crystal; space group; case; theory; EA [eV]; lab value
SnTeS4; -; atomically thin sheet; DFT-PBEsol; 5.2; -
Ga2GeSe(110); I-42d, tetragonal; 6.1 Å thick layer; vdW-DF-cx; 4.5; -
cadmium zinc sulfide (CdZn2S3); Imm2, orthorhombic; (100)-oriented surface, 3.9 Å thick layer; DFT-r2SCAN; 3.3; -
calcium titanium tin oxide (Ca2Ti2SnO8); C2/m, monoclinic; (110)-oriented surface, 10.5 Å thick layer; DFT-r2SCAN; 2.9; -
La2GeI2; R-3m, rhombohedral; atomically thin sheet, 1 layer thick; PBEsol+D3(BJ); 4.6; -
hafnium oxide (HfO2); P4_2/nmc, tetragonal; (100)-oriented surface, 8.9 Å thick layer; WC; 1.8; HfO2 (phase not stated): electron affinity = 2.7 eV
indium aluminum nitride (InAl4N5); I-4, tetragonal; (100)-oriented surface, 14.2 Å thick layer; DFT-PBEsol; 5.0; -
calcium tin selenide (Ca2SnSe4); Pbam, orthorhombic; (010)-oriented surface, 11.7 Å thick layer; DFT-HSE06; 4.3; -